Simulation summary

r²SCAN+U run on GdCrO3 in Pnma, at 600 K finished: grain-interior phonon thermal conductivity parallel to a at 100 nm grain size = 3.2 W/mK, intragranular κ_lat along the b axis (grain size 100 nm) = 3.2 W/mK, κL along c in a single 100 nm grain = 3.1 W/mK
r²SCAN+U run on CaNi(CO3)2 in R-3, at 300 K finished: grain-interior phonon thermal conductivity parallel to a at 100 nm grain size = 5.4 W/mK, intragranular κ_lat along the b axis (grain size 100 nm) = 5.4 W/mK, κL along c in a single 100 nm grain = 4.1 W/mK
r²SCAN run on Ca2(BO3)Cl in P2_1/c, at 600 K finished: grain-interior phonon thermal conductivity parallel to a at 100 nm grain size = 1.9 W/mK, intragranular κ_lat along the b axis (grain size 100 nm) = 2.0 W/mK, κL along c in a single 100 nm grain = 1.6 W/mK
r²SCAN+rVV10 run on GaSiTe3 in P-31m, at 300 K finished: grain-interior phonon thermal conductivity parallel to a at 100 nm grain size = 1.2 W/mK, intragranular κ_lat along the b axis (grain size 100 nm) = 1.2 W/mK, κL along c in a single 100 nm grain = 0.39 W/mK
r²SCAN+rVV10 run on Ag3TaTe2Se2 in Cmm2, at 300 K finished: grain-interior phonon thermal conductivity parallel to a at 100 nm grain size = 0.98 W/mK, intragranular κ_lat along the b axis (grain size 100 nm) = 1.0 W/mK, κL along c in a single 100 nm grain = 1.0 W/mK
r²SCAN run on Ba7Ti2Nb4O21 in R-3m, at 300 K finished: grain-interior phonon thermal conductivity parallel to a at 100 nm grain size = 2.8 W/mK, intragranular κ_lat along the b axis (grain size 100 nm) = 2.8 W/mK, κL along c in a single 100 nm grain = 1.8 W/mK
r²SCAN run on AgSnTeO6 in C2/c, at 600 K finished: grain-interior phonon thermal conductivity parallel to a at 100 nm grain size = 3.6 W/mK, intragranular κ_lat along the b axis (grain size 100 nm) = 3.0 W/mK, κL along c in a single 100 nm grain = 1.5 W/mK
r²SCAN+rVV10 run on BaAs2P in C2/m, at 600 K finished: grain-interior phonon thermal conductivity parallel to a at 100 nm grain size = 0.94 W/mK, intragranular κ_lat along the b axis (grain size 100 nm) = 0.89 W/mK, κL along c in a single 100 nm grain = 1.1 W/mK
r²SCAN+rVV10 run on CsGdHgSe3 in Cmcm, at 300 K finished: grain-interior phonon thermal conductivity parallel to a at 100 nm grain size = 1.1 W/mK, intragranular κ_lat along the b axis (grain size 100 nm) = 0.37 W/mK, κL along c in a single 100 nm grain = 0.91 W/mK
r²SCAN run on LaBiAl2O6 in Imm2, at 300 K finished: grain-interior phonon thermal conductivity parallel to a at 100 nm grain size = 3.8 W/mK, intragranular κ_lat along the b axis (grain size 100 nm) = 3.5 W/mK, κL along c in a single 100 nm grain = 3.4 W/mK
r²SCAN run on GePN3 in P2_1, at 600 K finished: grain-interior phonon thermal conductivity parallel to a at 100 nm grain size = 10 W/mK, intragranular κ_lat along the b axis (grain size 100 nm) = 11 W/mK, κL along c in a single 100 nm grain = 10 W/mK
r²SCAN+U run on MnNbO4 in C2/m, at 600 K finished: grain-interior phonon thermal conductivity parallel to a at 100 nm grain size = 3.5 W/mK, intragranular κ_lat along the b axis (grain size 100 nm) = 4.1 W/mK, κL along c in a single 100 nm grain = 2.1 W/mK